Computed values

| compound | space group | case | theory | result |
|---|---|---|---|---|
| B6TeO12 | R-3 | (10-14) surface | DFT-r2SCAN | surface energy 0.6 J/m² |
| CsFeF6 | Cmmm, #65 | - | r2SCAN+U | net moment 0.0 μB per atom |
| LiNi2Be(311) slab | Fm-3m, #225 | no spin | DFT-PBEsol | surface energy 1.8 J/m² |
| SnSe | P63mc, #186 | - | DFT-HSE06 | net moment 0.0 μB per atom |
| WSe2 | P-6m2 | - | r2SCAN with independent particles and HSE06's gap, at 589 nm | birefringence at 589 nm, if that lies below the direct gap 1.181; refractive index at 589 nm, if that lies below the direct gap 3.91 |
| antiperovskite La3InO(110) slab | - | - | DFT-r2SCAN | work function 2.7 eV |
| Zn4P6N12S(110) slab | I-43m, #217 | - | DFT-r2SCAN | work function 6.4 eV |
| Cs4In2BiSb3 | Cmcm, #63 | - | r2SCAN+rVV10 | net moment 0.0 μB per atom |